{"formula": "RbBS3", "sg": "P2_1/c, No. 14", "case": "H at an interstitial site", "xc": "DD-RSH-CAM", "(+/-) charge transition level above the VBM [eV]": 1.97, "(+/-) charge transition level below the CBM [eV]": 2.70}
{"formula": "InGaZnO4", "sg": "P2/m, No. 10", "case": "vacancy–Al complex (v_{O}–Al_{Zn}), an ordered alloy", "xc": "r²SCAN", "(3+/+) charge transition level above the VBM [eV]": 1.28}
{"formula": "Sr2Bi2O2Se3", "sg": "C2/m", "case": "F on O's site", "xc": "r2SCAN with HSE06 band edges", "(+/-) charge transition level above the VBM [eV]": 1.39, "(+/-) charge transition level below the CBM [eV]": 0.30}
{"formula": "AlPS4", "sg": "P-42c", "case": "F on S's site", "xc": "HSE", "(+/0) charge transition level above the VBM [eV]": 0.81, "donor ionization energy (+/0) [eV]": 2.92, "acceptor ionization energy (0/-) [eV]": 1.90, "(0/-) charge transition level below the CBM [eV]": 1.83}
{"formula": "C18H18Br2N2", "sg": "P21/c", "case": "S on N's site", "xc": "r2SCAN+rVV10 with HSE06 band edges", "remark": "Its formation energy is below zero at every Fermi level, so either the crystal takes up this defect in bulk, or a competing phase that would limit it isn't listed", "(+/0) charge transition level above the VBM [eV]": 1.37, "donor ionization energy (+/0) [eV]": 2.78, "acceptor ionization energy (0/-) [eV]": 3.95, "(0/-) charge transition level below the CBM [eV]": 0.21}
{"formula": "Sc2S3", "sg": "P-1, No. 2", "case": "S vacancy defect, site 2i at 0.35 0.22 0.38", "xc": "r2SCAN with HSE06 band edges", "remark": "further charges may be stable", "(2+/+) charge transition level above the VBM [eV]": 2.07, "(2+/+) charge transition level below the CBM [eV]": 0.16, "(+/0) charge transition level above the VBM [eV]": 2.19, "donor ionization energy (+/0) [eV]": 0.04}
{"formula": "triclinic NbS3", "case": "N on the S site, site 2i at 0.04 0.13 0.84", "xc": "r2SCAN+rVV10 with HSE06 band edges", "(+/0) charge transition level above the VBM [eV]": 0.50, "donor ionization energy (+/0) [eV]": 0.60, "acceptor ionization energy (0/-) [eV]": 0.92, "(0/-) charge transition level below the CBM [eV]": 0.17}
{"formula": "Zn2GeSiP4", "sg": "I-4, No. 82", "case": "H at an interstitial site", "xc": "HSE", "(+/-) charge transition level above the VBM [eV]": 1.29, "(+/-) charge transition level below the CBM [eV]": 0.60}
{"formula": "Si5O(PO4)6", "sg": "R-3", "case": "interstitial Cu", "xc": "r2SCAN with HSE06 band edges", "(2+/+) charge transition level above the VBM [eV]": 0.90, "(2+/+) charge transition level below the CBM [eV]": 6.95, "(+/-) charge transition level above the VBM [eV]": 5.22, "(+/-) charge transition level below the CBM [eV]": 2.62}
{"formula": "Mg2CdZn2Te5", "sg": "I-4m2, No. 119", "case": "Al on the Zn site", "xc": "r2SCAN+rVV10 with HSE06 band edges", "remark": "further charges may be stable", "(+/-) charge transition level above the VBM [eV]": 2.23, "(+/-) charge transition level below the CBM [eV]": 0.10}
{"formula": "tetragonal Al2S3", "case": "Cl on the S site, site 16h at 0 0.01 0.08", "xc": "r2SCAN with HSE06 band edges", "(+/0) charge transition level above the VBM [eV]": 2.54, "donor ionization energy (+/0) [eV]": 0.05}
{"formula": "Sr6Al7O16F", "sg": "I-42d, No. 122", "case": "Si on the Al site, site 16e at 0.02 0.73 0.39", "xc": "r2SCAN with HSE06 band edges", "(+/0) charge transition level above the VBM [eV]": 5.17, "donor ionization energy (+/0) [eV]": 0.09}
{"formula": "monoclinic ZrO2", "sg": "P21/c", "case": "Ta on Zr's site next to Y on Zr's site", "xc": "PBE0", "(+/0) charge transition level above the VBM [eV]": 0.72, "acceptor ionization energy (0/-) [eV]": 5.14}
{"formula": "rock-salt YN", "sg": "Fm-3m, No. 225", "case": "S on the N site", "xc": "HSE", "remark": "further charges may be stable", "(+/0) charge transition level above the VBM [eV]": 1.10, "donor ionization energy (+/0) [eV]": 0.00}
{"formula": "α-Al2O3", "case": "vacancy–Ca complex (v_{Al}–Ca_{Al})", "xc": "r²SCAN", "remark": "Ca_Al–v_Al(+1) can rearrange into a lower defect; a lower state of Ca_Al–v_Al(+1) may be missing; Ca_Al–v_Al(0) can rearrange into a lower defect; Ca_Al–v_Al can rearrange into a lower defect", "(+/0) charge transition level above the VBM [eV]": 0.57}
{"formula": "O3-NaRhO2", "sg": "R-3m, No. 166", "case": "O vacancy defect", "xc": "r2SCAN with HSE06 band edges", "acceptor ionization energy (0/-) [eV]": 2.43, "(0/-) charge transition level below the CBM [eV]": 0.79, "(-/2-) charge transition level above the VBM [eV]": 2.87, "(-/2-) charge transition level below the CBM [eV]": 0.35}